formula; case; theory; remark; lower end of the Mo–Mo bond-length range [Å]; longest Mo–Mo bond [Å]; interatomic distance of the Mo-P bond (substrate to adsorbate) [Å]
clean Mo(110); "surface Mo atom (bonded to 10 Mo, and to P of the adsorbate; level with the adsorbate-free surface's top heavy atom; one of 2 alike) beside reacted PCl3 (split into P (on Mo) and 3 × Cl (on Mo)), surface coverage 0.89 nm⁻²"; r2SCAN+rVV10; other products may be lower; 2.65; 3.29; 2.37